Relaxed structures from a DFT study of Ag on Mg's site in MgO (Fm-3m)

They can include metastable forms, forms that only their symmetry keeps from distorting, and reference structures, such as a clean host or a free molecule. Many lattices were held, and may come from another functional. Learned potentials proposed many of the starting structures, and made any amorphous part.

A supercell with the defect (1 Ag, 79 Mg and 80 O atoms, net moment 1 μB), relaxed in HSE06:
160
Lattice="4.2038 8.4076 -8.4076 8.4076 8.4076 4.2038 8.4076 -8.4076 4.2038" pbc="T T T"
Mg 4.203 6.274 -6.314
O 6.303 6.308 -6.314
Mg 6.336 8.408 -6.315
O 8.427 8.407 -6.293
O 8.389 2.118 -4.204
Mg 10.496 2.115 -4.204
O 2.102 4.204 -4.204
Mg 4.202 4.201 -4.202
O 6.301 4.211 -4.205
Mg 8.402 4.21 -4.205
O 10.495 4.225 -4.203
O 4.203 6.307 -4.208
Mg 6.303 6.308 -4.208
O 8.402 6.31 -4.205
Mg 10.503 6.313 -4.203
O 6.303 8.408 -4.208
Mg 8.408 8.408 -4.203
O 10.511 8.408 -4.2
O 8.402 10.505 -4.205
Mg 10.503 10.503 -4.204
O 10.495 12.591 -4.203
Mg 6.306 0 -2.102
O 8.388 0 -2.093
Mg 10.477 0 -2.112
O 12.611 0 -2.066
O 2.1 2.101 -2.095
Mg 4.21 2.105 -2.097
O 6.306 2.107 -2.102
Mg 8.402 2.105 -2.107
O 10.511 2.102 -2.109
Mg 12.611 2.134 -2.11
O 14.71 2.1 -2.11
O 4.205 4.208 -2.104
Mg 6.306 4.208 -2.102
O 8.406 4.208 -2.1
Mg 10.507 4.212 -2.104
O 12.61 4.225 -2.09
Mg 14.714 4.21 -2.105
O 6.306 6.309 -2.102
Mg 8.406 6.305 -2.103
O 10.506 6.312 -2.098
Mg 12.61 6.312 -2.095
O 14.71 6.309 -2.102
Mg 16.809 6.305 -2.098
Mg 6.306 8.408 -2.102
O 8.406 8.408 -2.102
Mg 10.511 8.408 -2.1
O 12.61 8.408 -2.099
Mg 14.708 8.408 -2.107
Mg 8.406 10.51 -2.103
O 10.506 10.503 -2.098
Mg 12.61 10.503 -2.095
O 14.71 10.507 -2.101
Mg 16.81 10.511 -2.098
Mg 10.507 12.603 -2.104
O 12.61 12.59 -2.09
Mg 14.713 12.605 -2.105
Mg 6.311 -2.11 -0.001
O 8.41 -2.1 -0.006
Mg 10.51 -2.101 -0.005
Ag 0 0 0
O 2.262 0 0
Mg 4.254 0 0.002
O 6.314 0 0.002
Mg 8.405 0 -0.003
O 10.51 0 -0.006
Mg 12.61 0 0.021
Mg 2.115 2.115 0
O 4.223 2.118 0
Mg 6.312 2.109 -0.001
O 8.41 2.1 -0.006
Mg 10.51 2.101 -0.005
O 12.61 2.1 -0.005
Mg 14.71 2.1 -0.004
Mg 4.21 4.21 0.001
O 6.31 4.21 0.001
Mg 8.409 4.201 -0.002
O 10.509 4.204 0
Mg 12.61 4.207 0.002
O 14.709 4.197 -0.001
Mg 16.809 4.197 -0.001
Mg 6.309 6.308 0.004
O 8.409 6.307 0.005
Mg 10.509 6.307 0.005
O 12.609 6.307 0.006
Mg 14.707 6.298 0.001
O 16.796 6.289 0
Mg 18.904 6.293 0
Mg 8.409 8.408 -0.021
O 10.509 8.408 0.006
Mg 12.614 8.408 0.003
O 14.705 8.408 -0.002
Mg 16.765 8.408 -0.002
O 18.757 8.408 0
Mg 10.509 10.508 0.005
O 12.609 10.508 0.006
Mg 14.707 10.517 0.001
O 4.204 -4.204 2.102
Mg 6.306 -4.198 2.105
O 8.409 -4.183 2.09
Mg 10.512 -4.195 2.104
Mg 4.21 -2.103 2.099
O 6.309 -2.099 2.101
Mg 8.409 -2.095 2.095
O 10.512 -2.096 2.098
Mg 12.613 -2.103 2.103
Mg 6.311 0 2.106
O 8.409 0 2.099
Mg 10.508 0 2.1
O 12.613 0 2.102
Mg 4.21 2.103 2.099
O 6.309 2.099 2.101
Mg 8.409 2.095 2.095
O 10.513 2.096 2.098
Mg 12.613 2.103 2.103
O 14.713 2.098 2.102
O 4.204 4.204 2.102
Mg 6.305 4.198 2.105
O 8.409 4.182 2.09
Mg 10.511 4.195 2.104
O 12.613 4.2 2.1
Mg 14.713 4.199 2.102
O 16.814 4.2 2.104
O 6.309 6.308 2.11
Mg 8.408 6.274 2.11
O 10.508 6.306 2.109
Mg 12.617 6.303 2.107
O 14.713 6.3 2.102
Mg 16.809 6.303 2.097
O 18.919 6.306 2.094
O 8.408 8.408 2.066
Mg 10.542 8.408 2.112
O 12.631 8.408 2.093
O 8.408 -6.149 4.204
Mg 8.408 -4.152 4.204
O 10.524 -4.183 4.203
O 8.408 -2.089 4.204
Mg 10.516 -2.095 4.204
O 12.617 -2.097 4.205
Mg 8.408 0 4.204
O 10.508 0 4.2
Mg 12.611 0 4.203
O 14.716 0 4.208
O 8.408 2.089 4.204
Mg 10.516 2.095 4.204
O 12.617 2.097 4.205
Mg 14.716 2.1 4.208
O 16.816 2.1 4.208
Mg 8.408 4.152 4.204
O 10.524 4.183 4.203
Mg 12.617 4.197 4.205
O 14.718 4.197 4.205
Mg 16.817 4.207 4.202
O 8.408 6.149 4.204
Mg 10.523 6.293 4.203
O 12.63 6.289 4.204
O 12.592 0 6.293
Mg 14.682 0 6.315
O 14.716 2.1 6.313
Mg 16.815 2.134 6.314
